Cmc21 Ca3Ti2O7(100) on I-4 Cu2ZnSnS4(001), fit 3 by r2SCAN+rVV10 with HSE06 band edges => valence offset (film less substrate) -1.90 eV, conduction offset (film less substrate) 0.804 eV
AgScO₂(011̄2)/Ge(100) heterojunction by r2SCAN+rVV10 with HSE06 band edges => valence offset (film less substrate) -2.36 eV, conduction offset (film less substrate) 0.494 eV
ZnSe(110)/Bi₂SiO₅(100) heterojunction, fit 2 by r2SCAN+rVV10 with HSE06 band edges => valence offset (film less substrate) 1.75 eV, conduction offset (film less substrate) 0.349 eV
P42/mnm GeO2(100) on P-3m1 TiS2(0001) by r2SCAN+rVV10 with HSE06 band edges => valence offset (film less substrate) -2.95 eV, conduction offset (film less substrate) 0.187 eV